Simulation summary

Ti at the Σ11 (332)[1-10] symmetric tilt grain boundary in fcc Cu, one solute atom per 1.20 nm² | DFT-PBEsol (remark: the same calculation in r2SCAN missed its lab check) | segregation energy at the most stable site, relative to a substitutional site in bulk Cu (negative = favorable segregation): -0.32 eV